First-principles data

At the HSE06 on r2SCAN geometries level, a Ga atom (bonded to 5 O at 1.85 to 2.20 Å) in amorphous Ga-Zn mixed oxide with a molar Ga-to-Zn ratio of 5:1 (defect-free, quenched sample 4) (remark: such values missed their lab check; a learned potential made the glass) shows a ⁷¹Ga quadrupolar coupling constant C_Q of 20.0 MHz.
According to r2SCAN, a Ga atom (bonded to 5 O at 1.86 to 2.21 Å) in amorphous In-Ga mixed oxide with a molar In-to-Ga ratio of 1:5 (defect-free, quenched sample 8) (remark: such values missed their lab check; a learned potential made the glass) has a ⁷¹Ga quadrupolar coupling constant C_Q of -24.4 MHz and a quadrupolar asymmetry parameter ηQ of 0.88.
According to r2SCAN, a Ga atom (bonded to 4 O; 3.69 Å from the defect) at an O vacancy holding two H (charge +2; as one H on metal and a hydroxyl; the missing O was bonded to 2 In and 1 Ga; nearest metals Ga at 1.9 Å, In at 2.7 Å, Ga at 3.0 Å, Ga at 3.2 Å and In at 3.4 Å) in amorphous In-Ga oxide (In:Ga = 1:2) (remark: such values missed their lab check; a learned potential made the glass) has a ⁷¹Ga quadrupolar coupling constant C_Q of -16.2 MHz and a quadrupolar asymmetry parameter ηQ of 0.75.